Computed values

Task: estimate the harmonic transition-state theory on rev-vdW-DF2 result for the reaction AlCl2* + CuCl* → AlCl3* + Cu* on the Al-terminated θ-CuAl2(001) surface (remark: this method missed its lab check on barriers; the surface itself rearranges; a lower minimum than the products' lies just after the saddle).
Answer: log10 of the site-normalized backward rate constant in s⁻¹ at unit coverages, 300 °C 9.3